Simulation summary

Calculations on a Zr–Si defect pair (ZrHf–SiHf) in ferroelectric orthorhombic HfO2 (charge +1, spin 1/2, about C1 symmetry, nucleus: Hf with 7 O at 2.01 to 2.48 Å, 2.48 Å from the atom with the most spin) with HSE06 (remark: the electron may be partly the host's own; the isotropic part lacks core polarization) yield a principal ¹⁷⁷Hf hyperfine value (smallest in size) of -3.79 MHz, a principal ¹⁷⁷Hf hyperfine value (middle in size) of -4.09 MHz and a principal ¹⁷⁷Hf hyperfine value (largest in size) of -4.22 MHz.
Calculations on a vacancy–F defect pair (VO–FO) in HfSiO4 [I4_1/amd, tetragonal] (charge -2, spin 1/2, about Cs symmetry, nucleus: Hf with 6 O at 2.09 to 2.33 Å and 1 F at 2.23 Å, 3.4 Å from the atom with the most spin) with HSE06 (remark: hardly checked against measurements for such a metal; the orbital term is left out, and may be large; the isotropic part lacks core polarization) yield a principal ¹⁷⁷Hf hyperfine value (smallest in size) of -14.4 MHz, a principal ¹⁷⁷Hf hyperfine value (middle in size) of -15.5 MHz and a principal ¹⁷⁷Hf hyperfine value (largest in size) of -16.7 MHz.